DFT-HSE06 predicts that ZnAc$_2$O$_4$ (zinc actinium oxide) (I4/mmm, No. 139) (biaxial ε$_∥$ = -1%, (001) plane) has a lattice constant a of 3.921 Å, a lattice constant c of 13.34 Å, a density of 9.451 g/cm³, a mean distance to the nearest neighbour of 2.225 Å, a shortest distance from O to its first shell of neighbours of 1.960 Å and a longest distance from O to its first shell of neighbours of 2.468 Å. As measured, unstrained ZnTe (hexagonal high-temperature form, P63mc) has a = 4.31, c = 7.09 Å (high-temperature form, above 430 C). As measured, unstrained ZnTe (sphalerite, F-43m) has a density of 5645 kg/m³, or 5.645 g/cm³. DFT-HSE06 predicts that wurtzite ZnTe (P63mc) (+1.5% biaxial strain in the (11-20) plane) has a lattice constant a of 4.372 Å, a lattice constant c of 7.235 Å, a density of 5.420 g/cm³, a mean distance to the nearest neighbour of 2.669 Å, a shortest distance from Te to its first shell of neighbours of 2.669 Å and a longest distance from Te to its first shell of neighbours of 2.693 Å.